First-principles data

Calculations on a neutral Sc vacancy (V_Sc) (14-fold site) in Sc3Pt4In [R-3m, no. 166] (supercell size: 32 atoms, reference: pure elements) with r2SCAN yield a ΔEf of 3.5 eV.

Calculations on a neutral N self-interstitial (N_i) in Sc4CN [P2/m, no. 10] (supercell size: 24 atoms, reference: pure elements) with PBEsol yield a ΔEf of -2.9 eV.

Calculations on a neutral Sb-on-Ga antisite (site 2 of 4) in Ga7AsSb6 [Imm2] (28-atom cell, from the pure elements) with HSE06 (remark: doubtful: it includes the strain energy of another functional's geometry) yield a ΔEf of 2.3 eV.

Calculations on a neutral O vacancy (V_O) (4-fold site) in Sr2CdTeO6 [C2/m, no. 12] (supercell size: 30 atoms, reference: pure elements) with r2SCAN yield a ΔEf of 3.3 eV.

With r2SCAN+D3(BJ)-ATM, we obtain for a neutral Te vacancy (V_Te) in TeOSe [P2_1/m, no. 11] (supercell size: 24 atoms, reference: pure elements) (remark: doubtful: the cell's symmetry or starting geometry may have kept it from a lower structure) a ΔEf of 2.7 eV.

With PBEsol, we obtain for a neutral S interstitial in CuSbSnS4 [Imma] (28-atom cell, from the pure elements) a ΔEf of 1.0 eV.

With HSE06, we obtain for a neutral C vacancy (site 1 of 4) in MoSi3C4 [P1] (32-atom cell, from the pure elements) (remark: doubtful: it includes the strain energy of another functional's geometry) a ΔEf of 2.8 eV.

Calculations on a neutral Pd-on-Y antisite in Y2PdGa [Fm-3m] (32-atom cell, from the pure elements) with PBEsol yield a ΔEf of 0.7 eV.

With PBEsol, we obtain for a neutral Sr vacancy in SrPt3P [C2/m] (30-atom cell, from the pure elements) a ΔEf of 4.0 eV.

Calculations on a neutral Zr-on-Hf antisite (site 2 of 2) in Hf4ZrTiN6 [P3] (36-atom cell, from the pure elements) with PBEsol yield a ΔEf of 0.0 eV.

With r2SCAN, we obtain for a neutral In-on-Al antisite in InGaAl2P4 [Pmm2] (64-atom cell, from the pure elements) a ΔEf of 0.8 eV.

With PBEsol, we obtain for a neutral Cl vacancy (V_Cl) in RbCaCl3 [R3c, no. 161] (supercell size: 30 atoms, reference: pure elements) a ΔEf of 4.4 eV.